With r2SCAN+U+rVV10, we obtain for Cs$_{3}$Fe$_{2}$Cl$_{9}$ [P$\bar{3}$m1, trigonal] a bulk modulus of 21 GPa.

Calculations on La$_{10}$Sn$_{3}$Bi$_{3}$ [P$\bar{6}$2m, hexagonal] with r2SCAN+rVV10 yield a V/N of 34.2 Å^3/atom.

With RPA, on RPBE's structures, we obtain for a Hf$_{2}$GaC(0001) slab [P6$_{3}$/mmc, hexagonal] (sites: 2) a RPA adsorption energy of CO of -2.47 eV.

With DFT-r2SCAN, we obtain for the neutral N vacancy in Ba$_{19}$In$_{9}$N$_{9}$ [C2/m, monoclinic] a vacancy-induced change in total magnetic moment of 0.00 Bohr magnetons.

With DFT-HSE06, we obtain for KAs4O6(N3) [P6/mmm] a V/N of 16.8 Å^3/atom.

Calculations on a H interstitial defect in DyMg$_{3}$ [Fm$\bar{3}$m, cubic] with DFT-r2SCAN (remark: 4f moments left out) yield a binding energy of a single interstitial H atom of 0.21 eV, an effective volume of one added hydrogen atom of 0.5 Å3 and a change in total magnetic moment of the cell on adding one H atom of 0.00 Bohr magnetons.

With r2SCAN+U, we obtain for La$_{8}$Cu$_{7}$AsO$_{24}$ [Pm$\bar{3}$m, cubic] a total magnetic moment per atom of 0.00 Bohr magnetons per atom.

With DFT-r2SCAN, we obtain for a B interstitial defect in FeCo$_{7}$ [Fm$\bar{3}$m, cubic] a binding energy of a single interstitial B atom of -0.97 eV, an effective volume of one added boron atom of 5.6 Å3 and a change in total magnetic moment of the cell on adding one B atom of -1.53 Bohr magnetons.

With G₀W₀@r2SCAN, we obtain for MgSiAsP [I212121] (start: r²SCAN) a lowest direct r2SCAN+G0W0 bandgap of 2.24 eV and a lowest direct bandgap relative to the fundamental bandgap (one-shot GW from r2SCAN) of 0.00 eV.

In experiments on the (100) surface of MgO (Fm-3m), the ionisation energy is 6.7 eV (rock-salt, (100) face). In experiments on MgO (Fm-3m), the electron affinity is 1 eV. With HSE06, as a correction to r2SCAN+rVV10, we obtain for a rocksalt MgO(100) slab (against: CdTe) an ionization energy (HSE06) of 6.09 eV and a HSE06 electron affinity of -0.59 eV.

With HSE06+D3, we obtain for Sb3AsTe6 [P21/m] a V/N of 30.7 Å^3/atom.

Calculations on TiAl$_{2}$Si [I4/mmm, tetragonal] with DFT-r2SCAN yield a V/N of 14.8 Å^3/atom.